## CH7N7O4 in Pc
MACE-MPA-0+D3(BJ) (machine-learned potential) results
remark: doubtful: it relaxed to a cell whose proportions differ from the given one's by over 8%
energy of formation: -0.4 eV/atom

## Ta11Cr in Cmmm
PET-OMat-S (machine-learned potential) results
volume: 18 Å³/atom

## IrSeSO8 in Cm
MACE-MPA-0+D3(BJ) (machine-learned potential) results
volume: 15 Å³/atom

## PbSb2O6 in P-31m
PBE0@PBE results
computed smallest direct gap: 4.407 eV